Simulation summary

formula; symmetry; case; observed; theory; remark; result
a-In–Ga–Zn–O with cation ratio In:Ga:Zn = 3:1:1; -; 42 In atoms, non-defective cell, melt-quench realization 2; -; r2SCAN with semicore states; "such values missed their lab check, which had only other elements; a learned potential made the glass"; "average magnitude of the ¹¹⁵In quadrupole coupling constant C_Q over all In atoms 224 MHz; magnitude of the ¹¹⁵In quadrupole coupling constant C_Q averaged over the 15 atoms with 5 O nearest neighbors 245 MHz; magnitude of the ¹¹⁵In quadrupole coupling constant C_Q averaged over the 25 atoms with 6 O nearest neighbors 214 MHz"
Ag; -; -; a = 4.09 Å (fcc, in calcined multiphase oxide composite powder, XRD Rietveld refinement); RPBE; -; lattice constant a 4.211 Å
loss of one H atom from adsorbed CH3CH(C)NCHC to the Ni(111) surface, leaving CH3C(C)NCHC* and H*; -; -; -; RPBE//rev-vdW-DF2; -; activation energy (E_a) relative to the adsorbed reactant state 0.72 eV
pristine Ru(0001); -; "tetrakis(dimethylamido)hafnium adsorbed on a full inhibitor layer of pyridine (bound by pyridine → pyridine*; 2.5 per nm²), surface cell area 1.57 nm²"; -; rev-vdW-DF2//r2SCAN+rVV10; not checked against measurements; adsorption energy for molecular (undissociated) adsorption, negative if favourable -0.77 eV
atomic H adsorbed on chlorinated monoclinic HfO2(-111), with 2.3 terminal Cl and 6.9 bridging Cl per nm²; -; adsorbate density 0.76 nm^-2; -; r2SCAN+rVV10; -; min. d(H–Cl), adsorbate H to surface Cl 1.32 Å
MoH/Mo(321); -; -; -; rev-vdW-DF2; this method missed its lab check; formation energy from bulk Mo and gaseous H2 -0.16 eV
ordered Hf0.5Zr0.5O2; Pc; H interstitial defect (H_{i}), total magnetic moment 1 μB for q = 0 and 0 μB for q = -1; -; HISS; "one charge is never the lowest (negative U); this method missed its lab check"; "acceptor level (0/-) above E_v 3.33 eV; acceptor level (0/-) below E_c 3.16 eV"
a-InGaZnO4 cooled at a rate of 3 × 10¹² K/s; -; "O atom (bonded to 2 In, 1 Ga and 1 Zn; 2.74 Å from the defect) at an O vacancy (charge 0; the missing O was bonded to 1 In, 1 Ga and 1 Zn; nearest metals Ga at 1.5 Å, Zn at 1.8 Å, In at 1.8 Å, In at 3.4 Å and Zn at 3.4 Å)"; -; r²SCAN; "such values missed their lab check; a learned potential made the glass"; "oxygen-17 quadrupolar coupling C_Q 4.74 MHz; quadrupole asymmetry parameter η 0.55"
gaseous MoCpCl(CO); -; name: carbonylchloro(cyclopentadienyl)molybdenum; -; ωB97X-D3(BJ); -; "Hirshfeld charge on Mo 0.41 e; net Hirshfeld charge on the C₅H₅ ligand 0.00 e; Hirshfeld charge on Cl -0.30 e; Hirshfeld charge of the carbonyl ligand -0.11 e; spin population (Hirshfeld) of the molybdenum atom 1.54; Hirshfeld spin population of the cyclopentadienyl (Cp) group 0.17"
TiI3 on the Si/Ti-terminated (0001) surface of Ti5Si3; -; -; -; RPBE//rev-vdW-DF2; "the same calculation in rev-vdW-DF2 missed its lab check on binding energies; its magnetic state may differ from rev-vdW-DF2's"; "harmonic free energy of adsorption at 10 Pa and 200 °C -1.95 eV; harmonic free energy of adsorption at 10 Pa and 300 °C -1.67 eV; harmonic free energy of adsorption at 10 Pa and 400 °C -1.38 eV"
Ag3 cluster on defective freestanding 1L-MoS2, with 1 of every 16 top-face S atoms missing; -; no chemical reaction with the support; -; r2SCAN+rVV10; "this method missed its lab check; the flat form isn't level"; energy of the heaped or upright form less the flat-lying form -0.05 eV
dimerized 2×1 (100) surface of Si0.5Ge0.5 with one hydrogen atom chemisorbed on each dimer atom; -; "band of the bend of SiH bonded to two Ge and Si (mixed with the bend of SiH bonded to three Ge; 5 modes per cell), 1.2 nm² surface cell"; -; PBEsol; one random arrangement of the alloy; intensity-weighted average harmonic wavenumber 582 1/cm
transformation of Nb(O)(OH)2(ONb(O)(OH)2) into Nb(O)Cl(OH)2 and Nb(O)(OH)3 by reaction with HCl under aqueous conditions; -; purely implicit solvation in pure water, undissociated molecules at 1 M; -; ωB97M-V/C-PCM//B3LYP-D4; checked against only a few measurements; ΔG of reaction (25 °C) -14.5 kJ mol⁻¹
gas-phase reaction ReO3Me + NH3 → ReO3(NH2) + CH4; -; -; -; PBE0-D3(BJ); "not checked against measurements; the barrier from the reactants' complex may be much higher"; "ΔH^‡ at 298 K for one step, referenced to isolated reactants 155.5 kJ mol⁻¹; ΔS‡ (298 K, 1 bar), one step, relative to separated reactants -141 J/(mol K)"
2H-WSe2 (P63/mmc) with a substitutional Ta_W density of 3.2×10²⁰ cm⁻³ (2% of the W sublattice); -; layered crystal in bulk form, neutral dopant superlattice, r2SCAN+rVV10 cell parameters of the undoped host, SOC excluded; -; r2SCAN on r2SCAN+rVV10 geometries; "not checked against measurements; the sampled k-points may miss some valleys"; depth of the Fermi level below the VBM (pristine host, same hole density, compensating jellium) 0.199 eV
formation of Al(N(CH3)2)* and (Cp)* from Al(N(CH3)2)(Cp)* on Al3Sc(111) with a terminating layer of Al and Sc atoms; -; -; -; r2SCAN+rVV10//rev-vdW-DF2; the same calculation in rev-vdW-DF2 missed its lab check; activation energy (E_a) relative to the adsorbed reactant state 0.58 eV
reaction H2O* + F* → HF* + OH* on the Co(0001) surface; -; -; -; optB88-vdW//rev-vdW-DF2; not checked against measurements; reaction energy for separately adsorbed reactants and products 0.24 eV
Ru at the Σ5 (210)[001] symmetric tilt grain boundary in fcc Ir; -; substitutional at Ir site, 6.05 solute atoms/nm²; -; LAK + Landauer transport; "the same calculation in r2SCAN missed its lab check on pure metals' clean boundaries; the solute hardly binds there; the solute's site lies off the boundary plane; may not be converged"; "RA_doped − RA_clean 0.126 fΩ m²; area-specific resistance 0.611 fΩ m²; average reflection probability R 55.2 %; Landauer G/A 0.9043 ×10¹⁵ S/m²"
gas-phase reaction MoF6 + CH3OH → Mo(CH3O)F5 + HF; -; -; -; transition-state theory with Eckart tunneling on ωB97M-V//ωB97X-D3(BJ); this method missed its lab check on rates; "log₁₀ reaction probability per collision (100 °C, high-pressure limit) -11.1; log₁₀ reaction probability per collision (200 °C, high-pressure limit) -9.8; log₁₀ reaction probability per collision (300 °C, high-pressure limit) -8.9; log₁₀ reaction probability per collision (400 °C, high-pressure limit) -8.3"
otherwise H-terminated Si(001)-(2×1) with rebonded SB steps; -; reaction SiH2Cl2(g) → SiHCl2* + H* (dissociative adsorption) at two neighbouring rebonded atoms at a step's foot (bare Si and bare Si), 4.73 nm² supercell; -; r2SCAN+rVV10; -; "R(Si-Si) in the transition-state geometry, new bond 3.06 Å; d(H–Si) at the TS (bond formed) 2.21 Å; TS bond length of the Si–H bond that is cleaved 1.52 Å; lower bound on the TS imaginary frequency 201 1/cm"
(101) surface of α-cristobalite SiO2 with a single-silanol density of 4.9 nm⁻²; -; "O atom (in Cl3H3HfO4Ta; bonded to H, Ta and Hf) of the adsorbed product of the step Ta-O-H* + HfCl4 → Ta-O-HfCl3* + HCl (earlier: TaCl5 binds at O-H and loses Cl as HCl, then H2O replaces the grafted group's Cl with OH, releasing HCl (four times)), 0.61 nm⁻² coverage"; -; r2SCAN on r2SCAN+rVV10 geometries; the product may have lower forms; "Bader charge on O in the ground state -1.27 e; atoms-in-molecules (AIM) charge on O with the core vacancy present and its charge counted -0.96 e; adsorbate's uptake of Bader electrons in response to core ionisation (overstates the charge transfer) 0.16"
transition state of the gas-phase ligand exchange Ni(CH2CHCH2)Cp + Al(CH3)2Cl → NiCpCl + Al(CH2CHCH2)(CH3)2; -; step 1 of the 2-step singlet mechanism; -; ωB97X-D3(BJ); spin-contaminated; "Al-C bond distance (bond that forms during the reaction) 2.21 Å; Al–C Mayer BO (bond made in the reaction) 0.52"
amorphous gallium zinc oxide with an atomic Ga:Zn ratio of 1:1; -; O atom (bonded to 2 Ga and 1 Zn at 1.83 to 1.98 Å), non-defective cell, melt-quench realization 2; -; HSE06 on r2SCAN geometries; "such values missed their lab check; a learned potential made the glass"; oxygen-17 quadrupolar coupling C_Q 4.04 MHz
wurtzite AlN with 4.17% In and 4.17% Lu on the cation sublattice; -; fully relaxed, single Al44In2Lu2N48 SQS, single domain; -; LDA; not checked against measurements; "piezoelectric tensor component e33 1.69 C/m2; piezoelectric tensor component e31 -0.67 C/m2; piezoelectric tensor component e15 -0.36 C/m2; effective thin-film piezoelectric coefficient e31,f -1.25 C/m2"
amorphous In-Ga-Zn oxide (In:Ga:Zn = 1:2:1); -; Zn atom (bonded to 4 O at 1.90 to 2.14 Å), defect-free, quenched sample 3; -; LAK on r2SCAN geometries; "such values missed their lab check; a learned potential made the glass; the sign means little, as η is near 1"; C_Q (e²qQ/h) of ⁶⁷Zn -25.0 MHz
pristine Cu(100); -; "reaction SiMe3(NMe2) → C5H14NSi* + H* (by C-H scission; SiMe3(NMe2) = (dimethylamino)trimethylsilane), in-plane cell area 1.01 nm², pressure of the gas 10 Pa"; -; transition-state theory on rev-vdW-DF2//r2SCAN+rVV10; this method missed its lab check on sticking probabilities; "k_B T² d ln k/dT for the reaction from the adsorbed state at 250 °C 1.08 eV; log10 of the rate constant from the adsorbed state in s⁻¹ at 250 °C 1.8; log10 of the reverse rate constant in s⁻¹ at 250 °C 5.9; log10 of the reaction probability per impingement at T = 250 °C -9.4"
RhAl; Pm-3m; diffusion of interstitial N, p(N2) = 1 bar, dilute-solution approximation, compound formation neglected; -; RPBE + harmonic transition-state theory on rescaled r2SCAN geometries and vibrations; not checked against measurements; "log₁₀ of the permeability Φ (atoms m⁻¹ s⁻¹) at 100 °C -25.1; log₁₀ of the permeability Φ (atoms m⁻¹ s⁻¹) at 400 °C -5.9; log₁₀ of the permeability Φ (atoms m⁻¹ s⁻¹) at 800 °C 3.1"
a-In–Ga–Zn–O with cation ratio In:Ga:Zn = 10:1:1; -; "O atom (bonded to 3 In; to 4 In without the defect; 3.33 Å from the defect) at an O vacancy holding one H (charge -1; as H on metal; the missing O was bonded to 3 In; nearest metals In at 2.1 Å, In at 2.2 Å, In at 2.3 Å, In at 2.6 Å and In at 3.6 Å)"; -; r²SCAN; "not checked against measurements; a learned potential made the glass; it may ionize in a larger cell; metals trap two of the electrons, and in HSE06 such forms are almost never as stable as charge +1; without the cell's charged background, about 0.2 eV higher per unit of positive charge; with the core hole its sign may differ"; "ΔE_B(O 1s, initial state) with respect to the pristine-film O average -0.49 eV; initial-state O 1s core-level shift (CLS) from the same atom's binding energy in the pristine structure -0.61 eV"
the gas-phase dissociation SnMe2(OMe)2⁻ → SnMe2(OMe)⁻ + OCH3; -; -; -; ωB97M-V//ωB97X-D3(BJ); not checked against measurements; energy of dissociation at 0 K 1.64 eV
RuAl; Pm-3m; in biaxial tension in (110), equal strains in the plane, free along its normal; -; PBEsol; past the first instability in r2SCAN; "mean in-plane Cauchy stress at a biaxial strain of 8% 21.8 GPa; mean in-plane Cauchy stress at a biaxial strain of 10% 23.5 GPa; mean in-plane Cauchy stress at a biaxial strain of 11.2% 23.8 GPa; mean in-plane Cauchy stress at a biaxial strain of 12% 23.7 GPa; mean in-plane Cauchy stress at a biaxial strain of 13% 23.1 GPa; mean in-plane Cauchy stress at a biaxial strain of 14% 21.4 GPa"
O-vacancy defect near the Hf0.5Zr0.5O2(100) (orthorhombic)/SiO2 (amorphous) interface; -; distance from interface 2 into o-Hf0.5Zr0.5O2: 3.0 Å, site bonded to 2 hafnium and 1 zirconium atoms; -; HSE06; "one site in one model; shallow levels aren't counted"; "lowest-formation-energy charge state at the VBM of orthorhombic Hf0.5Zr0.5O2 2 e; equilibrium defect charge state for E_F at the orthorhombic Hf0.5Zr0.5O2 CBM 0.00 e"
beta-Si3N4; -; substitutional O impurity at the N site neighboring a substitutional B impurity at the Si site (O_{N}–B_{Si}), charge 0, on the N site with 3 Si at 1.73 Å, atom: Si with 1 O at 1.65 Å and 3 N at 1.73 Å, 1.6 Å from the defect; -; HSE06 ΔSCF on r2SCAN geometries; "such values missed their lab check; the frozen core may make Si's shifts 10 to 20% too large"; Si 2p XPS chemical shift relative to the defect-free host 0.30 eV